* Hg₃S₂Se in No. 8: MACE-MPA-0 (machine-learned potential) Hill-averaged shear modulus GH 13.71 GPa, Young's modulus (Voigt–Reuss–Hill average) 37.33 GPa, highest Gamma-point phonon wavenumber of the calculated cell 245.5 cm-1, E − E(Imm2 ordering) 2.069 meV atom⁻¹
* ordered Hf₀.₅Ti₀.₅C in No. 59, +2.25% biaxial strain in the (010) plane: PBE unit-cell edge length a 3.258 Å, unit-cell edge length b 4.483 Å, cell parameter along the c axis 6.504 Å, volumetric mass density 8.752 g cm⁻³, mean NN distance 2.240 Å, minimum distance from C to its nearest neighbors 2.238 Å